DFT results

amorphous Sb46Ge6Se48
functional: r2SCAN
remark: a learned potential made the glass
static relative permittivity εr: 26.0

a-B0.59Al0.21Si0.2O1.6
functional: r2SCAN
remark: a learned potential made the glass
static relative permittivity εr: 4.00

a-Y0.5Zr0.5O1.75
functional: r2SCAN
remark: a learned potential made the glass
static relative permittivity εr: 21.8

a-Ge30In12S58
functional: r2SCAN
remark: a learned potential made the glass
static relative permittivity εr: 13.9

a-Ti0.84Si0.1Ba0.06O1.94
functional: r2SCAN
remark: a learned potential made the glass
static relative permittivity εr: 24.7

a-ZrHfOxNy (Zr:Hf = 51:49, O:N = 73:27)
functional: r2SCAN
remark: a learned potential made the glass
static relative permittivity εr: 25.2

a-SiZrCaOxNy (Si:Zr:Ca = 62:22:16, O:N = 45:55)
functional: r2SCAN
remark: a learned potential made the glass
static relative permittivity εr: 12.4

a-SiBaOxNy (Si:Ba = 93:7, O:N = 60:40)
functional: r2SCAN
remark: a learned potential made the glass
static relative permittivity εr: 6.79